Calculated properties

Within RPBE, B migration by the interstitial mechanism in C54 TiSi2 [Fddd] (path: the lowest for long-range travel along one line) (remark: not checked against measurements) is found to have a lowest principal value of the migration dipole tensor, P_saddle − ⟨P_ground⟩ with the ground state averaged over its orientations (positive when it dilates the lattice) of -0.7 eV, an intermediate principal component of the activation elastic dipole, saddle point minus orientation-averaged ground state (positive if it expands the crystal) of 4.2 eV and a maximum eigenvalue of the elastic dipole difference P_saddle − ⟨P_gs⟩, with ⟨ ⟩ the average over orientations (positive = expansive) of 7.7 eV.